Compound & Space group & System & Functional & Remark & Top optical phonon [cm⁻¹] \\
\hline
NiAl$_{2}$ & Cmmm, no. 65 & - & r2SCAN & without LO-TO splitting & 416 \\
Ta$_{4}$CSb$_{2}$P & P$\bar{3}$m1, no. 164 & - & PET-OMat-S (machine-learned potential) & without LO-TO splitting & 535 \\
RbAgSe & P63/mmc & - & PBEsol & without LO-TO splitting & 153 \\
CdY2Ag & P4/mmm & -2.4% biaxial strain in the (001) plane & HSE06 & without LO-TO splitting & 145 \\
SrMgAsI & R$\bar{3}$m, no. 166 & - & r2SCAN+D3(BJ) & without LO-TO splitting & 299 \\
Ca$_{4}$SeSF$_{4}$ & C2/m, no. 12 & - & r2SCAN & without LO-TO splitting & 325 \\
Ca$_{4}$Ag$_{3}$AuSb$_{4}$ & Imm2, no. 44 & - & PBEsol & without LO-TO splitting & 211 \\
ZrSn$_{2}$Se$_{4}$Te$_{2}$ & P3m1, no. 156 & under biaxial strain of +0.75% in the (0001) plane & r2SCAN+D3(BJ) & without LO-TO splitting & 244 \\
BaRhAsO$_{6}$ & P312, no. 149 & in the BaRhSbO$_{6}$ lattice & optPBE-vdW & without LO-TO splitting & 625 \\
SrAlN & P4/nmm, no. 129 & - & PBEsol & without LO-TO splitting & 777 \\
ordered In$_{0.5}$Al$_{0.5}$Bi & I$\bar{4}$2d, no. 122 & in the InGaBi$_{2}$ lattice & r2SCAN & without LO-TO splitting & 284 \\
SrPdSb & P6$_{3}$/mmc, no. 194 & - & PET-OMAD-S (machine-learned potential) & without LO-TO splitting & 204 \\
ZnInAlS4 & I-4 & - & PET-OMat-S (machine-learned potential) & without LO-TO splitting & 430 \\
Ba$_{2}$SbH & P4/nmm, no. 129 & - & PET-MAD-S 1.6 (machine-learned potential) & without LO-TO splitting & 843 \\
BaZnO2 & Cmcm & - & PBEsol & without LO-TO splitting & 632 \\
Ag$_{2}$CuSbTe$_{4}$ & I$\bar{4}$2m, no. 121 & uniaxial strain ∥ [100]: +2%, transverse dimensions constant & PBEsol & without LO-TO splitting & 170 \\
NaIn$_{2}$I$_{3}$ & Immm, no. 71 & under biaxial strain of -4.5% in the (010) plane & LDA & without LO-TO splitting & 191 \\
SrPt$_{2}$Cu$_{3}$ & P6/mmm, no. 191 & - & SevenNet-l3i5 (machine-learned potential) & without LO-TO splitting & 228 \\
Hf$_{2}$ZrGeO$_{8}$ & I$\bar{4}$, no. 82 & - & PBEsol & without LO-TO splitting & 740 \\
Na2LiAsSe4 & I-4 & - & r2SCAN & without LO-TO splitting & 372 \\
ZrNiCuSi$_{2}$ & I$\bar{4}$m2, no. 119 & uniaxial strain ∥ [100]: +2.4%, transverse dimensions constant & PBEsol & without LO-TO splitting & 495 \\
ordered Ga$_{0.8}$Al$_{0.2}$Sb & I$\bar{4}$, no. 82 & - & PET-OMAD-S (machine-learned potential) & without LO-TO splitting & 301 \\
Ag$_{2}$SnPbBr$_{6}$ & Cm, no. 8 & under biaxial strain of +2% in the (001) plane & PBEsol & without LO-TO splitting & 157 \\
Cd$_{2}$ZrO$_{4}$ & Pbam, no. 55 & - & r2SCAN & without LO-TO splitting & 643 \\